{"compound": "BiVC2", "space_group": "P63mc, No. 186", "method": "HSE03", "calculated Eg^dir [eV]": 0.996}
{"compound": "W2MoGeSi5", "space_group": "Cm, No. 8", "method": "PBE", "ΔHf [eV per atom]": -0.31}
{"compound": "Cs2Sb2Co2O7", "space_group": "C2/m, No. 12", "method": "PBE+U", "atomic volume [Å3/atom]": 21.5}
{"compound": "In3Ga4AlSb8", "space_group": "Pm, No. 6", "method": "r2SCAN+rVV10", "remark": "doubtful: the gap is so narrow that the bands may be inverted", "direction-averaged hole mass mh (harmonic mean) [m₀]": 0.054}
{"compound": "ZrTaNb4N6", "space_group": "C2/m, No. 12", "system": "-1% biaxial strain in the (100) plane", "method": "r2SCAN", "longest Zr bond length in the first coordination shell [angstrom]": 2.253, "lattice strain perpendicular to the (100) planes [%]": 1.041}
{"compound": "La2Y2Lu2O9", "space_group": "P3m1", "method": "r2SCAN", "a-axis length [angstrom]": 3.726, "unit cell dimension c [angstrom]": 17.71, "density [g/cm^3]": 7.404, "average nearest-neighbor distance [angstrom]": 2.300, "shortest La–neighbor distance in the first coordination shell [angstrom]": 2.274, "longest La bond length in the first coordination shell [angstrom]": 2.701}
{"compound": "AuPdZn2", "space_group": "Fm-3m, No. 225", "method": "PBE", "near-Fermi-level density of states (DOS, window half-width ≈ 0.2 eV) [states/eV per atom]": 0.319, "mean Fermi velocity ⟨vF⟩ [10⁵ m/s]": 11.25}
{"compound": "ordered Hf0.5Zr0.5O2", "space_group": "Pc, No. 7", "system": "at 10 GPa", "method": "GW (G₀W₀@PBE)", "calculated Eg^dir [eV]": 5.894}
{"compound": "Sr4Cd4Pb3Te3", "space_group": "Cm, No. 8", "method": "PBE", "atomic volume [Å3/atom]": 34.1}
{"compound": "MgIn2HfO6", "space_group": "P-3m1", "method": "PBEsol", "remark": "without LO-TO splitting", "maximum zone-center phonon frequency (no LO-TO splitting) [1/cm]": 665}
{"compound": "CdAlTlTe4", "space_group": "I-4, No. 82", "method": "LAK", "direction-averaged hole mass mh (harmonic mean) [m₀]": 0.252}
{"compound": "Sb4S4BrI3", "space_group": "Pm, No. 6", "system": "+0.5% uniaxial strain along [001]", "method": "PET-OMat-S+D3(BJ) (machine-learned potential)", "atomic volume [Å3/atom]": 28.3}
{"compound": "TiNbC2", "space_group": "Fd-3m, No. 227", "method": "PET-OMat-S (machine-learned potential)", "total-energy difference E − E(ordered R-3m) [meV per atom]": 0.016}
{"compound": "Bi2FeAlO6", "space_group": "P4/mmm, No. 123", "system": "at 8 GPa", "method": "HSE06", "remark": "doubtful", "highest spin magnetic moment among all atomic sites [μ_B]": 0.854}
{"compound": "ordered Hg0.5Zn0.5Se", "space_group": "P3m1, No. 156", "method": "SevenNet-0 (machine-learned potential)", "elastic stiffness coefficient c44 [GPa]": 11.06, "Hill-averaged Poisson ratio": 0.369, "polycrystalline P-wave velocity [km s⁻¹]": 3.186, "S-wave velocity of the polycrystalline material [km s⁻¹]": 1.453, "Debye temperature ΘD from the average sound velocity [K]": 162.3}
{"compound": "ordered WGe0.5Si1.5", "space_group": "Cmmm, No. 65", "system": "-2% uniaxial strain along [100]", "method": "PBEsol", "remark": "without LO-TO splitting", "maximum zone-center phonon frequency (no LO-TO splitting) [1/cm]": 442}